At the AM05 level, WAsS5 [C2/c] (on the lattice of WPS5) shows a density of states within about 0.4 eV of the Fermi level of 0.392 states/eV per atom.
According to PBEsol, the Rh-Fe compound Rh$_{5}$Fe [P4/mmm, No. 123] has a density of states within about 0.4 eV of the Fermi level of 1.338 states/eV per atom, a shear modulus (Hill average) of 155.6 GPa, a Young's modulus (Hill average) of 389.6 GPa, an elastic constant C11 of 498.0 GPa, an elastic constant C12 of 109.2 GPa and an elastic constant C13 of 185.1 GPa.
At the r2SCAN level, AuSnSb (gold tin antimonide) [P4$_{2}$22, No. 93] shows a density of states within about 0.4 eV of the Fermi level of 0.383 states/eV per atom.
According to PBEsol, Hf₂ZrGeS₈ [Cmmm, No. 65] has a density of states within about 0.4 eV of the Fermi level of 0.266 states/eV per atom.
According to PBEsol, HfTiNi$_{2}$Cu$_{2}$In$_{2}$ [I$\bar{4}$, No. 82] has a density of states within about 0.4 eV of the Fermi level of 0.569 states/eV per atom.
At the HSE06 level, Si$_{3}$CGe$_{2}$ [P$\bar{4}$m2, No. 115] shows a density of states within about 0.4 eV of the Fermi level of 0.042 states/eV per atom.
At the PBEsol level, the W-Cr compound W$_{4}$Cr$_{9}$ [R$\bar{3}$m, No. 166] (-0.8% (0001) biaxial strain) shows a density of states within about 0.4 eV of the Fermi level of 1.103 states/eV per atom, an energy relative to the unstrained cell of 2.671 meV/atom and a mean in-plane stress, positive in tension of -4.205 GPa.
According to PBEsol+SOC, MnSb$_{4}$ (manganese antimonide) [Fmmm, No. 69] has a density of states within about 0.4 eV of the Fermi level of 0.676 states/eV per atom, a largest spin moment on one atom of 2.823 μB and a largest orbital moment on one atom, in size of 0.068 μB.
At the MS2 level, CuPdAu7 [P-31m] shows a density of states within about 0.4 eV of the Fermi level of 0.358 states/eV per atom.
According to HSE06, the Y-Co-Sn compound Y$_{4}$Co$_{2}$Sn$_{5}$ [C2/m, No. 12] (+1% (010) biaxial strain) has a density of states within about 0.4 eV of the Fermi level of 0.435 states/eV per atom, an energy relative to the unstrained cell of 2.153 meV/atom and a mean in-plane stress, positive in tension of 1.432 GPa.
At the r²SCAN+D3(BJ) level, 2H-TaS2 [P63/mmc] shows a density of states within about 0.4 eV of the Fermi level of 0.603 states/eV per atom and an energy relative to the Fmm2 structure of -3.29 meV/atom.
According to LDA, the Pt-Cu-Al compound Pt$_{4}$Cu$_{5}$Al$_{3}$ [P3m1, No. 156] has a density of states within about 0.4 eV of the Fermi level of 0.335 states/eV per atom.
At the BEEF-vdW level, Y$_{3}$NiLiCuAl$_{3}$ [P$\bar{6}$2c, No. 190] (+0.8% (0001) biaxial strain) shows a density of states within about 0.4 eV of the Fermi level of 0.801 states/eV per atom.
According to optPBE-vdW, Zr$_{4}$GaB (zirconium gallium boride) [P4/mcc, No. 124] (at a pressure of 5 GPa) has a density of states within about 0.4 eV of the Fermi level of 1.047 states/eV per atom.
According to HSE12s, Sr$_{3}$Ca$_{3}$Si$_{10}$ (strontium calcium silicide) [C2, No. 5] has a density of states within about 0.4 eV of the Fermi level of 0.317 states/eV per atom.
According to r²SCAN+rVV10, NbSn$_{3}$Se$_{8}$ (niobium tin selenide) [P$\bar{3}$m1, No. 164] has a density of states within about 0.4 eV of the Fermi level of 0.213 states/eV per atom.